LAK on r2SCAN geometries gives a Zn atom (bonded to 4 O; to 5 O without the defect; 2.85 Å from the defect) at an O vacancy holding two H (charge 0; as two H on metals; the missing O was bonded to 2 In and 2 Zn; nearest metals In at 2.2 Å, In at 2.2 Å, Zn at 2.4 Å, Zn at 3.1 Å and Zn at 3.1 Å) in amorphous In-Ga-Zn oxide (In:Ga:Zn = 2:1:3) (remark: such values missed their lab check; a learned potential made the glass) a ⁶⁷Zn quadrupolar coupling constant C_Q of -17.3 MHz.
HSE06 on r2SCAN geometries predicts that a Zn atom (bonded to 3 O; to 4 O without the defect; 1.62 Å from the defect) at an O vacancy (charge 0; the missing O was bonded to 1 In and 2 Zn; nearest metals Zn at 1.6 Å, Zn at 1.6 Å, In at 1.9 Å, Zn at 3.3 Å and Zn at 3.4 Å) in amorphous oxide of In and Zn in the atomic ratio 1:2 (remark: such values missed their lab check; a learned potential made the glass) has a ⁶⁷Zn quadrupolar coupling constant C_Q of 30.6 MHz.